Computed values

With rev-vdW-DF2, we obtain for MoO$_{2}$Cl* → MoO$_{2}$* + Cl* on Mo(321) a Mo-Cl separation at the saddle point for the dissociating bond of 2.86 Å, an absolute value of the transition-state imaginary frequency, frozen slab of 23 cm^-1, a Bader charge on the adsorbate in the transition state (net) of -2.08 e and a zero-point vibrational energy correction to the forward reaction barrier of -0.01 eV.
Calculations on the conversion of adsorbed CH$_{2}$C(CH)CH$_{2}$O and adsorbed oxygen into adsorbed CH$_{2}$C(C)CH$_{2}$O and adsorbed OH on Ru(10-15) with RPBE//rev-vdW-DF2 (remark: not checked against measurements) yield an energy change of the surface reaction, each species adsorbed on its own of -0.51 eV.
With r2SCAN on HSE06 geometries, we obtain for Fe on In's site in bixbyite In2O3 in Ia-3 (charge 0, spin 5/2, on the In site with 6 O at a mean 2.19 Å, about C2 symmetry, nucleus: O with 1 Fe at 2.09 Å and 3 In at 2.16 to 2.24 Å, 2.09 Å from the atom with the most spin, mean of 2 alike) (remark: in a test radical the isotropic part was over 25% off the all-electron value) a ¹⁷O isotropic hyperfine coupling constant of -12.9 MHz and an electron–nuclear dipolar coupling constant T for ¹⁷O (A∥ = A$_{iso}$ + 2T) of -2.92 MHz.
With GGA-PBEsol, we obtain for polar orthorhombic (Pca21) Hf0.5Zr0.5O2 with Ba on 3.12% of the cation sites and compensating vacancies on 1.56% of the O sites ((001) film at +2% biaxial strain, one quasi-random Zr16Hf15BaO63 cell) (remark: not checked against measurements) an orientationally averaged static dielectric constant, clamped cell of 27.6, an out-of-plane static relative permittivity of the film, strain-clamped of 28.2, a one third of the trace of the optical dielectric tensor of 5.29, an ε$_{a}$ at fixed strain (static, long axis) of 23.5, a strain-clamped static dielectric constant ε$_{bb}$ of 31.0 and a static relative permittivity ε$_{r}$ along the polar c-axis at constant strain of 28.2.